DFT results

Ti on Hf's site next to Zr on Hf's site in HfO2 (Pca21) (charge +1, spin 1/2, about C1 symmetry, nucleus: Zr with 7 O at 2.01 to 2.51 Å, part of the defect, 4.68 Å from the atom with the most spin) was studied in PBEsol on HSE06 geometries (remark: a lower, rearranged state exists; the electron may be partly the host's own), where its net spin on the atom (in its Voronoi cell) equals 0.001 electrons.

Within HSE06, Pd on Si's site in 4H-SiC (P63mc) (4H polytype, charge +1, spin 1/2, on the hexagonal site of Si, about C3v symmetry, nucleus: Si with 4 C at 1.88 to 1.89 Å, 4.63 Å from the atom with the most spin, mean of 3 alike) is found to have a net spin on the atom (in its Voronoi cell) of 0.004 electrons, a net p spin on the atom (in its PAW sphere) of 0.002 electrons and a net d spin on the atom (in its PAW sphere) of 0.001 electrons.